DFT (PBE) gives HfVW (P3m1) an E$_{form}$ of -0.1 eV/atom.